wurtzite AlN (#186), Ca–Hf complex (Ca$_{Al}$–Hf$_{Al}$), charge -1, spin 1/2, about C1 symmetry, nucleus: Al with 4 N at 1.87 to 1.90 Å, 5.33 Å from the atom with the most spin
functional: hybrid DFT (HSE06)
remark: the isotropic part lacks core polarization
²⁷Al Fermi contact coupling A$_{iso}$: 30.3 MHz
b(²⁷Al) = (A$_{∥}$ − A$_{iso}$)/2: 1.23 MHz